Calculated properties

According to r2SCAN+rVV10, C10H16B2N2O2 [#15] has an average Bader charge of C of 0.23 e, an average Bader charge of H of 0.03 e, an average Bader charge of B of 1.51 e, an average Bader charge of O of -1.39 e and an average Bader charge of N of -1.55 e.
At the r2SCAN+rVV10 level, BaSrBiAt [#160] shows a Ba 5p orbital occupancy per atom of 6.0, a barium 5p band centre (filled states only, valence band top at zero) of -13.49 eV, a Bi 6s orbital occupancy per atom of 1.8, a bismuth 6s band centre (filled states only, valence band top at zero) of -9.17 eV, a Bi 6p orbital occupancy per atom of 5.0 and a bismuth 6p band centre (filled states only, valence band top at zero) of -0.59 eV.
At the DFT (r2SCAN) level, Co4Ni3 [#71] shows a real part of the dielectric function at 633 nm of -8.5 and an ε″(633 nm) of 21.
According to DFT (r2SCAN), LaAl2Si2 [#164] has an enthalpy of formation of -0.46 eV per atom.
At the DFT (r2SCAN) level, Mg2NiPd [#123] (remark: metallic, and in good metals electrons carry most of the heat) shows a ratio of bulk modulus to shear modulus of 2.44, a speed of longitudinal sound waves of 5.06 km/s, a transverse wave speed c_T of 2.60 km/s, an average speed of sound of 2.92 km/s, a T_D of 354 K and a theoretical minimum κ_L of 0.95 W/(m K).
According to r2SCAN+U, Fe2V2O7 [#12] has an electric field gradient V_zz at Fe of 18.4 ×10²¹ V/m², an EFG asymmetry (Fe) of 0.25, an electric field gradient V_zz at V of 6.93 ×10²¹ V/m², an EFG asymmetry (V) of 0.26, a magnitude of e²qQ/h at the V site of 8.72 MHz and a highest zero-field quadrupole resonance frequency of the V nuclei of 1.86 MHz.
According to hybrid DFT (HSE06), CdAt2 [#164] has a computed energy gap of 2.14 eV.
According to DFT (r2SCAN), Hf2V3Rh [#166] has a bare plasma frequency ω_pl of 2.93 eV, an rms electron group velocity at E_F of 3.58 ×10⁵ m/s, a product of resistivity and mean free path of 21.7 ×10⁻¹⁶ Ω m², a minimum plasma frequency of 2.77 eV, an ω_p,max of 3.22 eV and an electrical resistivity times electron mean free path (ρ·λ) for transport along the best axis of 17.6 ×10⁻¹⁶ Ω m².
According to DFT (r2SCAN), Fe2Ni5Rh5 [#12] has a ρλ figure of merit along the worst transport axis of 14.2 ×10⁻¹⁶ Ω m² and a transport spin polarisation of 42 %.
According to DFT (r2SCAN), Rb2BeF4 [#62] has an enthalpy of formation of -3.31 eV per atom.
At the r2SCAN+rVV10 level, Ce2TeS2 [P-3m1] shows an electron effective mass m* of 7.00 mₑ.
According to r2SCAN+U, FeGeO3 [#15] has a dE_g/dP of -25.0 meV/GPa, a computed ∂E_g/∂(ln V) of 2.38 eV, a computed direct band gap deformation potential ∂E_g,dir/∂ln V of 2.32 eV, a fractional change in magnetic moment per fractional change in volume of 0.01 and a B of 95.2 GPa. Experimentally, FeGeO3 (phase not stated) has a bulk modulus of 90 GPa.
At the r2SCAN+rVV10 level, C4H8N10O2 [#2] shows a splitting of the top two valence bands of 0.11 eV.
According to r2SCAN+rVV10, C4H9NaO7 [P-1] has a stiffness coefficient c45 of 0.0 GPa, a stiffness coefficient c46 of -0.5 GPa and a stiffness coefficient c56 of -0.5 GPa.
According to hybrid DFT (HSE06), PtGeAs [#61] has a computed direct band gap of 0.37 eV, a computed electronic band gap E_g with SOC included of 0.36 eV and a computed min. direct gap (incl. SOC) of 0.36 eV.
At the r2SCAN+U level, K2GaNpCl6 [#146] shows an atomic volume of 33.1 Å³ per atom.
At the r2SCAN+rVV10 level, Fr3P2Cl9 [P-3m1] shows an atomic volume of 29.9 Å³ per atom.
At the r2SCAN+rVV10 level, NaTmMgCl6 [P-31c] shows an enthalpy of formation of -2.43 eV per atom.
According to hybrid DFT (HSE06), CsSnMoF6 [Imma] has a computed direct band gap of 3.40 eV.
According to DFT (r2SCAN), ordered LaPd2Ga0.5Al1.5 [#115] has an average Bader charge of La of 1.57 e, an average Bader charge of Pd of -1.86 e, an average Bader charge of Ga of 0.07 e and an average Bader charge of Al of 1.41 e.
At the DFT (r2SCAN) level, Rh3H8 [Pm-3m] shows an ε_2^inter(0.5 eV) of 22, an ε_2^inter(0.75 eV) of 11, an ε_2^inter(1 eV) of 23, an ε_2^inter(1.25 eV) of 28, an ε_2^inter(1.5 eV) of 24 and an ε_2^inter(2 eV) of 11.
At the r2SCAN shifted to the HSE06 gap level, K2Li14Pb3O14 [#71] shows a photon energy hν at the 1 per micron onset of direct absorption of 3.71 eV, a computed offset of the absorption onset above the band gap of 0.28 eV, a photon energy hν at the 10 per micron onset of direct absorption of 4.17 eV, a direct absorption coefficient at 589 nm of 0.00 per μm and a maximum theoretical PV efficiency for a 0.5-micrometer-thick absorber (direct absorption only) of 0.5 %.
At the DFT (r2SCAN) level, PdCuSn [#107] shows a small-sphere absorption in water over the 400–700 nm range of 23 μm²/μm³ and a small-sphere absorption in water over the 700–1350 nm range of 3.3 μm²/μm³.
At the r2SCAN+rVV10 level, InTi3Se6 [#164] (remark: elastically unstable) shows a crystallographic density D_x of 5.43 g/cm^3.
According to DFT (r2SCAN), Ti4Ni5Cu [P4/mmm] has an enthalpy of formation of -0.31 eV per atom.
At the DFT (r2SCAN) level, Ba3Zn2Ga [#15] shows an enthalpy of formation of -0.29 eV per atom.
According to DFT (r2SCAN), Sc4Sb2O [I4/mmm] has a colour parameter L* of 61, a redness (a*) of 3, a CIE b* of -6 and a C*_ab of 7.
According to DFT (r2SCAN), ordered Ta0.5Nb0.5W0.5Mo0.5 [#99] has an incompressibility of 242 GPa.
According to DFT (r2SCAN), YScRh4Ga2 [P4/mmm] has an avg. Bader vol. (Y) of 12.5 Å3, an avg. Bader vol. (Sc) of 9.4 Å3, an avg. Bader vol. (Rh) of 19.0 Å3 and an avg. Bader vol. (Ga) of 13.6 Å3.
According to DFT (r2SCAN), CuInHfS3 [P21/m] has a stiffness coefficient c11 of 41.6 GPa, a stiffness coefficient c12 of 17.7 GPa, a stiffness coefficient c13 of 36.0 GPa, a stiffness coefficient c22 of 113 GPa, a stiffness coefficient c23 of 28.9 GPa and a stiffness coefficient c33 of 82.9 GPa.
At the DFT (r2SCAN) level, LaInTeO6 [#149] shows a magnitude of e²qQ/h at the O site of 6.29 MHz and a highest zero-field quadrupole resonance frequency of the O nuclei of 1.77 MHz.
According to r2SCAN+rVV10, K2TiTeSe2 [#63] has an avg. Bader vol. (K) of 22.6 Å3, an avg. Bader vol. (Ti) of 10.8 Å3, an avg. Bader vol. (Te) of 55.9 Å3 and an avg. Bader vol. (Se) of 36.4 Å3.